Q: What does MACE-MPA-0 (machine-learned potential) give for ZnHgS2 in R-3m?
A: The average volume per atom is 19.3 Å3/atom.

Q: What does revPBE give for an isolated sheet of Hf3TaS3Se5 (+2% biaxial strain in its plane)?
A: The theoretical band-gap energy is 0.00 eV.

Q: What does PBE give for RbZn2BO3Cl2 in R32?
A: The average volume per atom is 22.5 Å3/atom.

Task: estimate the PBE+U result for HfZrTi2O8 in Pm (+0.8% biaxial strain in the (001) plane).
Answer: CBM effective mass 1.02 m0

In experiments on NiAl (Pm-3m), the formation enthalpy is -121 kJ/mol, or -0.629 eV/atom.
Task: estimate the PBE result for nickel monoaluminide in Pmmn.
Answer: formation energy from the elements -0.45 eV per atom

Q: What does rev-vdW-DF2 give for manganese phosphorus trisulfide in C2/m (+1.6% biaxial strain in the (001) plane, other dimensions held)?
A: The magnetic moment is 0.00 μB per atom.

Q: What does PBE+D3(BJ) give for In4S3Se3 in P2/m?
A: The average volume per atom is 24.1 Å3/atom.

Q: What does r²SCAN give for InCoF4 in P21/c?
A: The highest spin moment of any atom is 2.750 Bohr magnetons.

Task: estimate the PBE+D3(BJ) result for Al2SeS in P-6m2.
Answer: average volume per atom 22.9 Å3/atom

Measurements on Ge3N4 (P63/m) find a bulk modulus of 218 GPa (β).
Task: estimate the SevenNet-l3i5 (machine-learned potential) result for phenacite-type germanium nitride.
Answer: B0 166 GPa

Task: estimate the LDA result for GaAlAs2 in P-4m2 (on the lattice of GaAlP2).
Answer: theoretical minimum direct band gap 1.392 eV

Q: What does vdW-DF-cx give for Cr3GaO in Pm-3m (at 5 GPa) (remark: without LO-TO splitting)?
A: The maximum zone-center phonon frequency (no LO-TO splitting) is 527 cm⁻¹.